Q: What does transition-state theory on RPBE//r²SCAN+rVV10 give for the reaction O-WF3(OH)2* + H2O → O-WF2(OH)3* + HF (co-reactant's ligand exchange; following O-H* + WF6 → O-WF5* + HF and then O-WF5* + H2O → O-WF4(OH)* + HF and then O-WF4(OH)* + H2O → O-WF3(OH)2* + HF; the grafted W is bonded to one O of the surface) on (101) face of α-cristobalite (SiO2) bearing 4.9 single silanols (≡Si–OH) per square nanometre (cell area 1.63 nm²) (remark: r2SCAN+rVV10 missed its lab check on barriers; a higher saddle may lie on the way)?
A: The log10 of the number of barrier crossings per second per free site from the gas at 1 Torr and 100 °C is -8.1, the log10 of the number of barrier crossings per second per free site from the gas at 1 Torr and 200 °C is -6.1, the log10 of the number of barrier crossings per second per free site from the gas at 1 Torr and 300 °C is -4.8, the log10 of the number of barrier crossings per second per free site from the gas at 1 Torr and 400 °C is -3.9, the log10 of the first-order rate constant in s⁻¹ for barrier crossing from the adsorbed state at 100 °C is -3.0 and the log10 of the first-order rate constant in s⁻¹ for barrier crossing from the adsorbed state at 200 °C is 0.2.

Q: What does transition-state theory on HSE06-D3(BJ)//r²SCAN+rVV10 give for the etch step (*Si)(*SiF)SiF2 + H2O(g) → (*Si)SiF2(OH) + *SiHF (H2O breaking the Si-Si chain bond; once the site has reacted with 1 F2) on Si(110), with one F on each top Si atom (1.25 nm² cell) (remark: r2SCAN+rVV10 missed its lab check on barriers)?
A: The decadic logarithm of the barrier-crossing frequency per vacant site in s⁻¹ from the gas at 1 Torr and 25 °C is -18.6, the decadic logarithm of the barrier-crossing frequency per vacant site in s⁻¹ from the gas at 1 Torr and 250 °C is -9.8, the decadic logarithm of the barrier-crossing frequency per vacant site in s⁻¹ from the gas at 1 Torr and 600 °C is -5.1, the base-10 logarithm of the first-order rate constant in s⁻¹ for reaction of the adsorbed reactant at 25 °C is -14.4, the base-10 logarithm of the first-order rate constant in s⁻¹ for reaction of the adsorbed reactant at 250 °C is -3.3 and the base-10 logarithm of the first-order rate constant in s⁻¹ for reaction of the adsorbed reactant at 600 °C is 2.7.